Computed values

compound & space group & case & theory & remark & result \\
\hline
Li2TaNbO6 & #146 & +3% uniaxial strain along [1-100] & GGA-PBEsol & - & theoretical E_g 3.35 eV \\
HfCrN2 & P-6m2 & on the lattice of HfMoN2 & GGA-PBE & doubtful & average nearest-neighbor distance ⟨d_NN⟩ 2.189 Å; average nearest-neighbor distance at the 6-coordinate Cr site 2.129 Å \\
NaCuAs & #194 & - & PET-MAD-S 1.6 (machine-learned potential) & - & average volume per atom 20.5 Å3/atom \\
Sb2Te3 (antimony telluride) & - & 2D form, -1.5% biaxial strain in its plane & GGA-PBE & - & theoretical direct band gap 0.971 eV \\
Sn3CuO4 & P4mm & - & PBE+D3(BJ) & - & average volume per atom 17.0 Å3/atom \\
Ga4AsSb2P & #6 & - & GGA-PBE & without LO-TO splitting & highest Γ-point phonon frequency 316 cm^-1 \\
L12 NbRu3 & Pm-3m & - & GGA-PBE & - & elastic tensor component C44 171.4 GPa; polycrystalline Poisson's ratio ν (Hill average) 0.292; polycrystalline P-wave velocity 6.340 km/s; polycrystalline transverse sound velocity 3.436 km/s; Θ_D (elastic) 465.1 K \\
antiperovskite MgCCo3 & Pm-3m & - & GGA-PBEsol & - & net spin moment 0.20 μB per atom \\
SnSi5 & #156 & - & r²SCAN & doubtful: it includes the strain energy of another functional's geometry & formation energy from the elements 0.11 eV/atom \\
GeSnSe4 & - & 2D form & WC & - & theoretical direct band gap 0.407 eV \\
CdInAlS4 & - & 2D form & GGA-PBE & - & a-axis lattice constant 3.889 Å; average nearest-neighbor distance ⟨d_NN⟩ 2.395 Å; thickness between the outermost atoms 9.525 Å \\
In3Ga2P4As & R3m & at 2 GPa & GGA-PBEsol & - & ΔV/V_0 -2.677 % \\